DFT results

According to transition-state theory on r²SCAN+rVV10 with PBEsol's prefactor, a single Bi adatom on Rh(110) (remark: this method missed its lab check on barriers; the slab's magnetism may be an artefact) has a site-to-site jump frequency per path along the second-easiest direction at 25 °C of 3.5e-11 s⁻¹, a site-to-site jump frequency per path along the second-easiest direction at 100 °C of 1.2e-06 s⁻¹, a site-to-site jump frequency per path along the second-easiest direction at 250 °C of 0.18 s⁻¹ and a site-to-site jump frequency per path along the second-easiest direction at 400 °C of 140 s⁻¹.

At the transition-state theory on PBEsol with r²SCAN+rVV10's prefactor level, an isolated In atom adsorbed on the bare (10-10) facet of wurtzite ZnO (remark: the same calculation in r2SCAN+rVV10 missed its lab check on barriers) shows a site-to-site jump frequency per path along the second-easiest direction at 25 °C of 6.1e-07 s⁻¹, a site-to-site jump frequency per path along the second-easiest direction at 100 °C of 0.0033 s⁻¹, a site-to-site jump frequency per path along the second-easiest direction at 250 °C of 59 s⁻¹ and a site-to-site jump frequency per path along the second-easiest direction at 400 °C of 14000 s⁻¹.

According to transition-state theory on PBEsol, a single Fe adatom on Ru(10-10) (remark: the same calculation in r2SCAN+rVV10 missed its lab check on barriers) has a site-to-site jump frequency per path along the second-easiest direction at 25 °C of 1.2e-06 s⁻¹, a site-to-site jump frequency per path along the second-easiest direction at 100 °C of 0.0059 s⁻¹, a site-to-site jump frequency per path along the second-easiest direction at 250 °C of 95 s⁻¹ and a site-to-site jump frequency per path along the second-easiest direction at 400 °C of 20000 s⁻¹.

At the transition-state theory on r²SCAN+rVV10 level, F_1 on clean GaAs(110) (remark: this method missed its lab check on barriers; a lower route may have been missed) shows a site-to-site jump frequency per path along the second-easiest direction at 25 °C of 5e-15 s⁻¹, a site-to-site jump frequency per path along the second-easiest direction at 100 °C of 1.5e-09 s⁻¹, a site-to-site jump frequency per path along the second-easiest direction at 250 °C of 0.0026 s⁻¹ and a site-to-site jump frequency per path along the second-easiest direction at 400 °C of 7.4 s⁻¹.

According to transition-state theory on PBEsol, an O adatom on Ir(110) (remark: the same calculation in r2SCAN+rVV10 missed its lab check on barriers) has a site-to-site jump frequency per path along the second-easiest direction at 25 °C of 1.1e-07 s⁻¹, a site-to-site jump frequency per path along the second-easiest direction at 100 °C of 0.0012 s⁻¹, a site-to-site jump frequency per path along the second-easiest direction at 250 °C of 47 s⁻¹ and a site-to-site jump frequency per path along the second-easiest direction at 400 °C of 17000 s⁻¹.

At the transition-state theory on PBEsol with r²SCAN+rVV10's prefactor level, Ag_1 on clean InAs(110) (remark: the same calculation in r2SCAN+rVV10 missed its lab check on barriers; the program warned about an electronic state) shows a site-to-site jump frequency per path along the second-easiest direction at 25 °C of 0.0085 s⁻¹, a site-to-site jump frequency per path along the second-easiest direction at 100 °C of 6.0 s⁻¹, a site-to-site jump frequency per path along the second-easiest direction at 250 °C of 11000 s⁻¹ and a site-to-site jump frequency per path along the second-easiest direction at 400 °C of 690000 s⁻¹.

At the transition-state theory on RPBE with r²SCAN+rVV10's prefactor level, a Mn adatom on Cu(110) (remark: the same calculation in r2SCAN+rVV10 missed its lab check on barriers) shows a site-to-site jump frequency per path along the second-easiest direction at 25 °C of 9.6e-05 s⁻¹, a site-to-site jump frequency per path along the second-easiest direction at 100 °C of 0.21 s⁻¹, a site-to-site jump frequency per path along the second-easiest direction at 250 °C of 1300 s⁻¹ and a site-to-site jump frequency per path along the second-easiest direction at 400 °C of 170000 s⁻¹.

At the transition-state theory on r²SCAN+rVV10 with PBEsol's prefactor level, an Al adatom on W(211) (remark: this method missed its lab check on barriers; the program warned about an electronic state; the slab's magnetism may be an artefact) shows a site-to-site jump frequency per path along the second-easiest direction at 25 °C of 2.4e-18 s⁻¹, a site-to-site jump frequency per path along the second-easiest direction at 100 °C of 3.2e-12 s⁻¹, a site-to-site jump frequency per path along the second-easiest direction at 250 °C of 3.1e-05 s⁻¹ and a site-to-site jump frequency per path along the second-easiest direction at 400 °C of 0.23 s⁻¹.

At the transition-state theory on r²SCAN+rVV10 level, an isolated In atom on pristine Pnma-NiSi(010) (b < a, c) (remark: this method missed its lab check on barriers; probably depends on the cell's size; the thin slab distorts; the surface is metastable, as it has a lower form) shows a site-to-site jump frequency per path along the second-easiest direction at 25 °C of 0.30 s⁻¹, a site-to-site jump frequency per path along the second-easiest direction at 100 °C of 140 s⁻¹, a site-to-site jump frequency per path along the second-easiest direction at 250 °C of 150000 s⁻¹ and a site-to-site jump frequency per path along the second-easiest direction at 400 °C of 7.1e+06 s⁻¹.

At the transition-state theory on rev-vdW-DF2 with r²SCAN+rVV10's prefactor level, Sb_1 on clean GaN(10-10) (remark: the same calculation in r2SCAN+rVV10 missed its lab check on barriers; the prefactor is assumed, and may be tenfold off) shows a site-to-site jump frequency per path along the second-easiest direction at 25 °C of 4e-15 s⁻¹, a site-to-site jump frequency per path along the second-easiest direction at 100 °C of 9.8e-10 s⁻¹, a site-to-site jump frequency per path along the second-easiest direction at 250 °C of 0.0013 s⁻¹ and a site-to-site jump frequency per path along the second-easiest direction at 400 °C of 3.4 s⁻¹.